Computed values

An O atom (neighbours Ga at 1.97 Å (which has 5 O), Ga at 1.99 Å (4 O), In at 2.20 Å (5 O), In at 2.48 Å (5 O), In at 2.55 Å (6 O); 2.31 Å from the defect) at an O vacancy with one H 2.7 Å away (charge 0; as H on metal; the missing O was bonded to 2 In and 2 Ga; the metals nearest to the vacant site are In at 1.9 Å, Ga at 2.1 Å, In at 2.2 Å, Ga at 2.5 Å and Ga at 3.6 Å) in amorphous In-Ga oxide (In:Ga = 2:1) was studied in HSE06 on r²SCAN geometries (remark: a learned potential made the glass; this form is never the stable one in HSE06), where its s contribution to the local spin moment in the PAW sphere equals 0.006 electrons and its np↑ − np↓ within the atomic PAW sphere equals 0.083 electrons. An O atom (neighbours Ga at 1.79 Å (which has 3 O), Ga at 1.84 Å (5 O), Ga at 2.22 Å (5 O); 4.27 Å from the defect) at an O vacancy holding one H (charge 0; as H on metal; the missing O was bonded to 4 Ga; nearest metals Ga at 1.9 Å, Ga at 2.1 Å, Ga at 2.5 Å, Ga at 2.5 Å and Ga at 2.6 Å) in indium gallium oxide (amorphous, 1 In per 5 Ga) was studied in r2SCAN (remark: a learned potential made the glass; it may ionize in a larger cell; this form is never the stable one in HSE06), where its s contribution to the local spin moment in the PAW sphere equals 0.008 electrons and its np↑ − np↓ within the atomic PAW sphere equals 0.044 electrons. Within LAK on r²SCAN geometries, a Zn atom (neighbours O at 1.94, 1.95 and 1.97 Å; H at 1.79 Å; nearest metal Zn at 3.04 Å; 1.79 Å from the defect) at an O vacancy holding one H (charge 0; as H on metal; the missing O was bonded to 1 Ga and 3 Zn; nearest metals Zn at 1.6 Å, Ga at 1.9 Å, Zn at 2.3 Å, Zn at 2.3 Å and Ga at 3.2 Å) in gallium zinc oxide (amorphous, 1 Ga per 5 Zn) (remark: a learned potential made the glass; it may ionize in a larger cell; this form is never the stable one in HSE06) is found to have a s contribution to the local spin moment in the PAW sphere of 0.007 electrons, a np↑ − np↓ within the atomic PAW sphere of 0.014 electrons and a d spin density integrated over the atom's PAW sphere of 0.008 electrons. Within r2SCAN, an H atom (neighbours Ga at 1.56 Å (which has 3 O); nearest O at 2.51 and 2.71 Å) at an O vacancy holding one H (charge 0; as H on metal; the missing O was bonded to 3 Ga; nearest metals Ga at 1.7 Å, Ga at 2.5 Å, Ga at 2.7 Å, Ga at 3.2 Å and Ga at 3.7 Å) in non-crystalline Ga2O3 (remark: a learned potential made the glass; this form is never the stable one in HSE06) is found to have a s contribution to the local spin moment in the PAW sphere of 0.005 electrons. Within LAK on r²SCAN geometries, a Zn atom (neighbours O at 1.94, 1.96 and 2.01 Å; H at 1.78 Å; nearest metal In at 2.86 Å; 1.78 Å from the defect) at an O vacancy with one H 3.4 Å away (charge 0; as H on metal; the missing O was bonded to 1 In, 2 Ga and 1 Zn; the metals nearest to the vacant site are In at 1.8 Å, Zn at 2.0 Å, Ga at 2.5 Å, Ga at 3.2 Å and Ga at 3.3 Å) in amorphous InGaZnO_x (In/Ga/Zn molar ratio 1/2/1) (remark: a learned potential made the glass; this form is never the stable one in HSE06) is found to have a s contribution to the local spin moment in the PAW sphere of 0.004 electrons, a np↑ − np↓ within the atomic PAW sphere of 0.022 electrons and a d spin density integrated over the atom's PAW sphere of 0.022 electrons. An O atom (neighbours Ga at 1.85 Å (which has 3 O), Zn at 2.00 Å (4 O), Zn at 2.03 Å (4 O), In at 2.34 Å (6 O); 2.34 Å from the defect) at an O vacancy with one H 3.3 Å away (charge 0; as H on metal; the missing O was bonded to 1 Ga and 3 Zn; the metals nearest to the vacant site are Ga at 1.7 Å, In at 1.9 Å, Zn at 2.2 Å, Ga at 3.3 Å and In at 3.8 Å) in amorphous InGaZnO_x (In/Ga/Zn molar ratio 3/2/1) was studied in LAK on r²SCAN geometries (remark: a learned potential made the glass; this form is never the stable one in HSE06), where its s contribution to the local spin moment in the PAW sphere equals 0.006 electrons and its np↑ − np↓ within the atomic PAW sphere equals 0.083 electrons. An In atom (neighbours O at 2.11, 2.12, 2.14, 2.19, 2.24 and 2.38 Å; nearest metal In at 3.13 Å; 4.39 Å from the defect) at an O vacancy with one H 2.0 Å away (charge 0; as H on metal; the missing O was bonded to 3 In and 1 Zn; the metals nearest to the vacant site are In at 1.9 Å, Ga at 1.9 Å, In at 2.5 Å, In at 3.0 Å and Zn at 3.0 Å) in amorphous InGaZnO_x (In/Ga/Zn molar ratio 4/1/1) was studied in r2SCAN (remark: a learned potential made the glass; the structure isn't a minimum in HSE06; it may ionize in a larger cell; this form is never the stable one in HSE06), where its s contribution to the local spin moment in the PAW sphere equals 0.001 electrons, its np↑ − np↓ within the atomic PAW sphere equals 0.000 electrons and its d spin density integrated over the atom's PAW sphere equals 0.000 electrons. Within LAK on r²SCAN geometries, an H atom (neighbours In at 1.80 Å (which has 4 O), In at 2.04 Å (3 O); nearest O at 2.82 and 2.86 Å) at an O vacancy holding one H (charge 0; as H on metal; the missing O was bonded to 4 In; nearest metals In at 2.2 Å, In at 2.3 Å, In at 2.6 Å, In at 2.7 Å and Ga at 3.6 Å) in reduced-density amorphous InGaZnO4 (ρ = 5.53 g cm⁻³) (remark: a learned potential made the glass; this form is never the stable one in HSE06) is found to have a s contribution to the local spin moment in the PAW sphere of 0.005 electrons.